With HSE06 with spin-orbit coupling where it matters, at 300 K, we obtain for CaAl2Si2-type BaCd2As2 in P-3m1 a density-of-states mass of the holes in HSE06 of 0.29 mₑ.